DFT results

Crystal	Space group	System	Method	Remark	Result
the aqueous oxidation of the Ga-As bond of GaCl2(H2O)-AsH2 (a cluster model of GaAs) by Br2	-	3 further explicit waters, etchant at 1 mol/L, multistep oxidation	r2SCAN-D4/SMD//B3LYP-D4	this method missed its lab check; includes the metal's uptake of water; the metal may hold too few waters	ΔG of the product complex vs. separated reactants (25 °C) -196.9 kJ mol⁻¹
pristine Ru(0001)	-	reaction [C2H2N3]H* + Hf(NMe2)4 → [C2H2N3]Hf(NMe2)3* + HNMe2 (Hf(NMe2)4 = tetrakis(dimethylamido)hafnium) at a full inhibitor layer of 1,2,4-triazole (bound by triazole → C2H3N3*; 3.8 per nm²), A = 1.57 nm², P = 10 Pa	transition-state theory on optB88-vdW//r2SCAN+rVV10	not checked against measurements; with estimated vibrations	log10 of the surface reaction rate constant relative to the adsorbed state, k in s⁻¹, T = 250 °C -0.2
acetic acid adsorbed on bare bixbyite In2O3(111)	-	coverage 0.56 × 10¹⁴ cm⁻², molecular state	r2SCAN+rVV10	at best metastable, as a reacted form is lower in r2SCAN+rVV10	E_def(surface) 0.64 eV; distortion energy of the adsorbate, E_dist,ads 1.94 eV; interaction energy between the distorted adsorbate and distorted surface -3.70 eV; ΔEc,nl on adsorption (nonlocal dispersion term) -0.31 eV
pristine RuAl (110) facet	-	surface Ru atom (bonded to 6 Al and 4 Ru, and to Si and Cl of the adsorbate; 0.2 Å above the adsorbate-free surface's top heavy atom; one of 2 alike) beside reacted SiMe2Cl2 (split into C2H6Si (on Ru) and 2 × Cl (on Al and Ru)), surface coverage 1.00 nm⁻²	r2SCAN ΔSCF on r2SCAN+rVV10 geometries	its lab check passed, but had no case like this; its calibration, in a metal, may not carry over; other products may be lower	Ru 3d5/2 binding energy (referenced to the Fermi level, calibrated to one measured line) 278.95 eV
amorphous Al₂O₃ surface bearing 7.2 OH groups per nm²	-	H2O adsorbed on a full inhibitor layer of acetic acid (bound by AcOH + OH* → C2H3O2* + H2O; 5.4 per nm²), 1.11 nm² supercell	transition-state theory on optB88-vdW//r2SCAN+rVV10	r2SCAN+rVV10 missed its lab check on layers' densities and losses; one patch of a glass that a learned potential made; the slab has a lower form	molecular desorption activation energy from the local Arrhenius slope at 250 °C 0.88 eV; log10[k_des,mol (s⁻¹)] at 150 °C 6.8; log10[k_des,mol (s⁻¹)] at 250 °C 8.9; log10[k_des,mol (s⁻¹)] at 350 °C 10.2; log10[k_des,mol (s⁻¹)] at 450 °C 11.2
single copper adatom on copper (100) with tantalum on a quarter of the top-layer lattice sites	-	-	GGA-PBEsol	not checked against measurements; the adatom is partly embedded, or the surface buckles under it; the added element's arrangement is assumed	surface migration energy by the hopping mechanism, easiest direction 0.677 eV; Ea for exchange with a surface atom 0.237 eV
β-Si₃N₄(0001) with a NH₂ coverage of 6.0 nm⁻² and a NH coverage of 6.0 nm⁻²	-	etch step (*N)2(*NH)Si(NH2) + H2O(g) → (*N)2Si(NH2)(OH)···*NH2 (H2O adding across the Si-N back bond (to *NH)), 1.50 nm² surface cell	transition-state theory on ωB97M-V//r2SCAN+rVV10	r2SCAN+rVV10 missed its lab check on barriers	log10 of the gas-surface reaction rate per open site in s⁻¹ at 1 Torr and 25 °C, gas phase as the initial state -25.4; log10 of the gas-surface reaction rate per open site in s⁻¹ at 1 Torr and 250 °C, gas phase as the initial state -13.8; log10 of the gas-surface reaction rate per open site in s⁻¹ at 1 Torr and 600 °C, gas phase as the initial state -7.5; log10 of the unimolecular rate constant in s⁻¹ at 25 °C, adsorbed state to transition state -20.8; log10 of the unimolecular rate constant in s⁻¹ at 250 °C, adsorbed state to transition state -6.8; log10 of the unimolecular rate constant in s⁻¹ at 600 °C, adsorbed state to transition state 0.6
O₂ on the hydroxylated (1̄11) facet of monoclinic-phase HfO₂ bearing both terminal (2.3 nm⁻²) and bridging (2.3 nm⁻²) OH	-	coverage 0.76 × 10¹⁴ cm⁻², molecular state	RPBE-D3//r2SCAN+rVV10	not checked against measurements	adsorption energy (negative if bound) -0.10 eV
initially clean Ge(100)-p(2×2) with buckled dimers after adsorption of 3.1 HBr molecules per nm²	-	1.28 nm² surface cell	r2SCAN+rVV10	from a provisional projection	mean ICOHP for Br-Ge pairs where the added Br binds to 1 Ge -5.64 eV; mean Br-Ge bond order (ICOBI) for added Br bonded to 1 Ge 0.90
calcium fluoride	Fm3̄m, cubic	substitutional Zr impurity at the Ca site (ZrCa)	HSE	-	emission FWHM at 300 K for hole capture in charge state +1 0.81 eV
a-InGaZnO₄	-	Zn atom (bonded to 5 O; 2.77 Å from the defect) at interstitial H (charge +1; as a hydroxyl; nearest metals Ga at 2.4 Å, Zn at 2.5 Å, Zn at 2.7 Å, Zn at 2.8 Å and Ga at 3.0 Å)	HSE06 on r2SCAN geometries	such values missed their lab check; a learned potential made the glass	electric quadrupole interaction constant C_Q(⁶⁷Zn) -35.0 MHz
N adsorbed on free-standing single-layer 2H-MoTe₂	-	-	rev-vdW-DF2	the same atoms are lower as another defect; not checked against measurements	binding energy of the free neutral atom to the sheet (positive if bound) 1.41 eV
the gas-phase reaction InCl2(NHEt) → InHCl2 + HN=CHMe	-	-	r2SCAN-D4//PBE0-D3(BJ)	not checked against measurements	single-step barrier height in enthalpy at 298 K 132.1 kJ mol⁻¹
Sn–Te pair (neutral atoms, isolated)	-	lowest-lying state found, measured from the free-atom dissociation limit	scalar-relativistic ωB97M-V	not checked against measurements	potential energy of interaction with the atoms 0.8 Å apart 746.9 eV; potential energy of interaction with the atoms 0.9 Å apart 476.8 eV; potential energy of interaction with the atoms 1 Å apart 301.9 eV; potential energy of interaction with the atoms 1.1 Å apart 192.4 eV; potential energy of interaction with the atoms 1.2 Å apart 124.2 eV; potential energy of interaction with the atoms 1.3 Å apart 81.19 eV
the gas-phase dissociative ionization e⁻ + SiBrI2 → SiBrI⁺ + I + 2 e⁻	-	-	ωB97M-V//ωB97X-D3(BJ)	not checked against measurements	thermodynamic threshold (T = 0 K) 10.31 eV
YNi2Ge2	I4/mmm	r2SCAN structure	HSE	-	mean Fermi velocity vF 7.35 ×10⁵ m/s